Simulation summary

According to hybrid DFT (HSE06), a (110)-oriented Pd<sub>8</sub>Zn<sub>2</sub>Sb surface in No. 12 (7.7 Å film) has a N(E) within ~0.2 eV of E<sub>F</sub> of 0.261 states/eV per atom.
At the DFT (r2SCAN) level, a (001)-oriented Ti<sub>5</sub>TaRu<sub>6</sub> surface in No. 71 (13.0 Å film) shows a WF of 4.55 eV.
According to DFT (PBEsol), the (11-20) surface of In3AlN4 in R-3m (6.4 Å film) has a specific surface energy of 1.61 J/m2.
According to DFT (r2SCAN), Sr<sub>2</sub>MgGa<sub>3</sub>Al<sub>4</sub> in No. 21 has a N(E) within ~0.4 eV of E<sub>F</sub> of 0.240 states/eV per atom.
At the DFT (PBEsol) level, InGaB2As4 in P1 (remark: doubtful: it relaxed to a cell whose proportions differ from the given one's by over 8%) shows an aggregate shear-wave velocity V<sub>S</sub> of 3.184 km s⁻¹ and a θ<sub>D</sub>^el of 395.9 K.
At the hybrid DFT (HSE06) level, the (100) surface of Hf6FeNi in I4/mmm (4.5 Å film) shows a WF of 3.75 eV.
According to DFT (r2SCAN), a neutral interstitial oxygen atom (O<sub>i</sub>) in YIn<sub>7</sub> in No. 225 (32-atom cell) has a N(E) within ~0.4 eV of E<sub>F</sub> of 0.457 states/eV per atom.
According to hybrid DFT (HSE06), the neutral nitrogen self-interstitial (N<sub>i</sub>) in Zr<sub>4</sub>InGeN<sub>2</sub> in No. 187 (32-atom cell) has a N(E) within ~0.4 eV of E<sub>F</sub> of 0.341 states/eV per atom.
According to PET-OMat-S (machine-learned potential), Au substituting for Pt (next to 8 Cr and 4 Pt) in Cr5Pt3 in Cmmm (1 in 12) has a substitutional energy of 1.18 eV.
According to BLYP, MgIrNiGa in No. 216 has a N(E) within ~0.4 eV of E<sub>F</sub> of 0.395 states/eV per atom.
At the HISS+SOC level, RbSiH3 in P21/m shows an electron effective mass m* of 0.70 m₀.
According to DFT (r2SCAN), a (010)-oriented ScTa<sub>2</sub>Ru surface in No. 71 (6.7 Å film) has a calculated band gap of 0.00 eV.
At the DFT (r2SCAN) level, a (010)-oriented SrPd<sub>2</sub>Al surface in No. 59 (6.9 Å film) shows a calculated band gap of 0.00 eV.
According to hybrid DFT (HSE06), a (100)-oriented BaAu<sub>4</sub>As<sub>2</sub> surface in No. 12 (8.0 Å film) (remark: doubtful: it includes the strain energy of another functional's geometry) has a specific surface energy of 0.26 J/m2.
According to HSEsol, a neutral vacancy on the niobium sublattice (VNb) (site 2 of 5) in TaNb<sub>5</sub>As<sub>3</sub>P<sub>3</sub> in No. 44 (48-atom cell) has a N(E) within ~0.4 eV of E<sub>F</sub> of 0.260 states/eV per atom.
According to optB88-vdW, a neutral interstitial boron atom (B<sub>i</sub>) in Nb<sub>3</sub>Pd<sub>2</sub> in No. 139 (25-atom cell) has a N(E) within ~0.4 eV of E<sub>F</sub> of 0.730 states/eV per atom.